{"compound": "RuPbSrBaO₆", "space_group": "F4̄3m", "method": "r2SCAN+rVV10", "remark": "not the ground state", "net magnetic moment μ [μB/atom]": 0.3}
{"compound": "Co₃Fe₄Mn", "space_group": "Pmm2", "method": "HSE", "remark": "doubtful: it relaxed to a cell whose proportions differ from the given one's by over 8%", "net magnetic moment μ [μB/atom]": 2.6}
{"compound": "PrPd2In", "space_group": "Fm-3m", "system": "on the lattice of PrAg2In", "method": "OFR2", "net magnetic moment μ [μB/atom]": 0.6}
{"compound": "Pt₅Pd₃Cr₂", "space_group": "Pm", "system": "ferromagnetic order", "method": "PBEsol+SOC", "net magnetic moment μ [μB/atom]": 0.3}